Simulation summary

At the optB88-vdW level, Cu substituting for Co in YCo2AlC (Cmcm) (1 in 12) shows a density of states within about 0.4 eV of the Fermi level of 0.574 states/eV per atom. At the DFT (PBEsol) level, a neutral missing Pt atom (v_Pt) in tetragonal Mo5Pt4 (I4/mmm) (27-atom cell) shows a density of states within about 0.4 eV of the Fermi level of 0.861 states/eV per atom.